First-principles data

Crystal  Symmetry  System  Method  Remark  Result
zinc-blende SiGe  F-43m, no. 216  $\mathrm{H_{i}}$-$\mathrm{Vac_{Si}}$, ordered phase of the alloy, minimum-energy defect configuration at each q  HSE06  not checked against measurements  relaxation volume at charge +1, Fermi level at the top of the valence band -2.3 Å³; defect relaxation volume in charge state +1 at E$_F$ = E$_{CBM}$ -5.1 Å³; linear strain dependence of the formation energy under in-plane biaxial tension on (001), defect charge +1, Fermi level pinned at the valence band edge 16 meV/%; dE_f/dε for uniaxial stress ∥ [110] (ε > 0 in tension, q = +1, E$_F$ = E$_{VBM}$, min. over orientations) -40 meV/%; formation energy change per unit tensile strain under [110] uniaxial stress, highest value over orientations, q = +1, E$_F$ at the valence band maximum 55 meV/%
beta-Ga2O3  C2/m  interstitial Li, in the lowest form on its migration path  PBEsol  not checked against measurements  relaxation volume at charge +1, Fermi level at the top of the valence band 6.1 Å³; defect relaxation volume in charge state +1 at E$_F$ = E$_{CBM}$ 13.4 Å³
monoclinic zirconia  P2$_1$/c, no. 14  $\mathrm{Ge_{Zr}}$ defect, charge-state-specific ground-state geometry  DD-r2SCAN  not checked against measurements  defect relaxation volume for q = 0 -3.2 Å³; biaxial strain coefficient of the formation energy, (001) plane, tensile strain positive, charge state q = 0 211 meV/%; slope of defect formation energy vs. axial tensile strain, uniaxial stress in the [100] direction, q = 0 24 meV/%
zircon-type hafnium silicate  -  $\mathrm{H_{i}}$-$\mathrm{B_{Si}}$, charge-state-specific ground-state geometry  DD-r2SCAN  not checked against measurements  relaxation volume at charge +1, Fermi level at the top of the valence band -3.2 Å³; defect relaxation volume in charge state +1 at E$_F$ = E$_{CBM}$ 0.7 Å³
diamond (carbon)  -  $\mathrm{Al_{i}}$ defect, in the most stable geometry along its diffusion pathway  HSE06  the same calculation in r2SCAN missed its lab check  relaxation volume at charge +1, Fermi level at the top of the valence band 15.0 Å³; defect relaxation volume in charge state +1 at E$_F$ = E$_{CBM}$ 15.8 Å³
wurtzite gallium nitride  -  $\mathrm{H_{i}}$ defect, in the most stable geometry along its diffusion pathway  HSE06  a rival form or path lies close; not checked against measurements  relaxation volume at charge +1, Fermi level at the top of the valence band 7.0 Å³; defect relaxation volume in charge state +1 at E$_F$ = E$_{CBM}$ 13.1 Å³
Cu  Fm-3m  Au on Cu's site  r2SCAN  -  relaxation volume in a 216-site supercell 7.4 Å³; d$_{min}$(defect–Cu) 2.60 Å; QTAIM charge of the Au defect atom -0.59 e
bcc tantalum  -  $\mathrm{B_{i}}$ defect, in the most stable geometry along its diffusion pathway  RPBE  the same calculation in PBEsol missed its lab check  relaxation volume 10.3 Å³
cubic indium oxide  -  $\mathrm{P_{In}}$ defect, charge-state-specific ground-state geometry  HSE06  not checked against measurements  relaxation volume at charge +2, Fermi level at the top of the valence band -2.5 Å³; defect relaxation volume in charge state +2 at E$_F$ = E$_{CBM}$ 9.4 Å³; min. slope of formation energy vs. (001) biaxial tensile strain across orientational variants of the defect, q = +2, E$_F$ = VBM -40 meV/%; biaxial strain coefficient of the defect formation energy ((001) plane, tensile positive), highest value over all orientations, charge state +2, Fermi energy at the valence-band edge 67 meV/%; dE_f/dε for uniaxial stress ∥ [110] (ε > 0 in tension, q = +2, E$_F$ = E$_{VBM}$, min. over orientations) -65 meV/%; formation energy change per unit tensile strain under [110] uniaxial stress, highest value over orientations, q = +2, E$_F$ at the valence band maximum 38 meV/%
zinc-blende indium phosphide  F-43m, no. 216  $\mathrm{Vac_{In}}$-$\mathrm{Ti_{In}}$, in the most stable geometry along its diffusion pathway  HSE06  the same calculation in r2SCAN missed its lab check  relaxation volume at charge -2, Fermi level at the top of the valence band -24.4 Å³; defect relaxation volume in charge state -2 at E$_F$ = E$_{CBM}$ -52.8 Å³
HfO2  Pca21  Si on Hf's site next to a vacancy of O, in its lowest form at each charge  HSE06  not checked against measurements  relaxation volume at charge +1, Fermi level at the top of the valence band -9.4 Å³; defect relaxation volume in charge state +1 at E$_F$ = E$_{CBM}$ -8.0 Å³
fcc aluminum  -  $\mathrm{Be_{Al}}$ defect  RPBE  the same calculation in PBEsol missed its lab check  relaxation volume -7.8 Å³; dE_f/dε for biaxial strain in the (111) plane, tension positive 40 meV/%; dE_f/dε (uniaxial stress ∥ [100], tensile ε > 0) 11 meV/%